First-principles data

| crystal | space group | case | functional | result |
|---|---|---|---|---|
| CoPSe | Pbca, orthorhombic | - | the study of doping limits (r2SCAN, against HSE06's band edges) | n-type doping limit below the CBM 0.02 eV; EF − EV at the p-type doping limit 0.13 eV |
| Ti₁₀O₁₃ | C2/m, monoclinic | - | r2SCAN meta-GGA | volume 10 Å^3/atom |
| (111̄)-oriented Rb₂VSe₃ surface | C2/m, monoclinic | slab: large | the study of adsorption in HSE06+D4 (starting from r2SCAN+rVV10's structures) | E_ads(H) from HSE06+D4 -0.03 eV |
| Hf7Nb2N9 | I4mm | neutral N vacancy, N-rich | r2SCAN meta-GGA | ΔEf 0.1 eV |